{"formula": "Ca6ZrSe8", "sg": "#225", "case": "-2.25% (001) biaxial strain", "xc": "DD-r2SCANH", "calculated minimum vertical band gap [eV]": 3.042}